Calculated properties

Calculations on MoF6 adsorbed on GaN(0001), with NH2 on three in four of the top Ga atoms and NH3 on the rest (coverage 0.95 per nm², intact) with r²SCAN+rVV10 (remark: the gap nearly closes, so it's sensitive to the cell and method; the slab has an unscreened polarization field) yield a shortest nonbonded F···H distance between adsorbate F and surface H of 2.43 Å and a largest change in Mo-F bond length on adsorption of 0.030 Å.